{"formula": "H3O⁺-promoted hydrolysis of the Si–N bond of the Si3N4 model cluster Si(NHSiH3)(NH2)2-NHSiH3 in water", "case": "with 3 extra explicit water molecules and 1 M etchant, via an associative route", "xc": "ωB97M-V/SMD//B3LYP-D4", "remark": "this method missed its lab check", "electronic energy of the third intermediate relative to the separated reactants (adduct) [kJ/mol]": -83.3, "electronic energy of the fourth transition state relative to the separated reactants (H transfer) [kJ/mol]": -80.6, "electronic energy of the fourth intermediate relative to the separated reactants (adduct) [kJ/mol]": -125.1, "electronic energy of the fifth transition state relative to the separated reactants (Si-N breaks) [kJ/mol]": -107.7, "electronic energy of the product complex relative to the separated reactants [kJ/mol]": -185.5}